Computed values

Q: What does r2SCAN+rVV10 give for a neutral N monovacancy (VN) (site 3 of 4) in ordered In0.75Al0.25N (Pc) (32-atom cell, from the pure elements)?
A: The formation energy is 2.83 eV.

Q: What does r2SCAN+SOC give for a Rb2ZrCl4Br2(010) slab (C2/m) (7.2 Å film)?
A: The ionization potential is 7.23 eV.

Task: estimate the r²SCAN result for Ni8Cu3 (C2/m).
Answer: density of states within about 0.4 eV of the Fermi level 1.080 states/eV per atom, spin polarisation near the Fermi level -67.73 % and largest spin moment on one atom 0.726 μB

Task: estimate the GGA-PBEsol result for the (010) surface of DyNbO4 (C2/c) (5.5 Å film).
Answer: magnetic moment 0.83 μB/atom

Task: estimate the GGA-PBEsol result for a Ta-on-Nb substitution (Ta_Nb) (site 1 of 3) in Nb3V2C2N3 (P3m1) (1 in 12).
Answer: substitution energy -0.06 eV

Q: What does GGA-PBEsol give for a Br-on-Se substitution (BrSe) in ordered Mg0.25Hg0.75Se (P-43m) (1 in 16)?
A: The substitution energy is -0.22 eV.

Q: What does r²SCAN give for a Co-on-Ir substitution (CoIr) in Ti4MnIr (P4/mmm) (1 in 4)?
A: The substitution energy is 1.37 eV.

Task: estimate the GGA-PBEsol result for an InAl2PSb2(11-20) slab (P3m1) (6.4 Å film).
Answer: surface energy 0.54 J/m2